Calculated properties

At the r²SCAN on r²SCAN+rVV10 geometries level, a surface Zn atom (bonded to 2 F and O, and to F of the adsorbate; 1.1 Å below the adsorbate-free surface's top heavy atom) beside reacted WF6 (split into F5W (on O and Zn) and F (on Zn)) on wurtzite ZnO(10-10) fluorinated to 11.9 F/nm² (at a coverage of 0.75/nm²) (remark: the surface is metastable, as it has a lower form; other products may be lower) shows a Bader charge of Zn (ground state) of 1.46 e and a Bader charge of Zn (with the core hole, counting its charge) of 2.08 e.